Computed values

optB88-vdW gives HfZrIr2As2 in No. 115 a volume of 19.5 Å³ per atom.
LDA predicts that Nb3Co in No. 225 (remark: without LO-TO splitting) has a highest zone-center phonon of 247 cm⁻¹.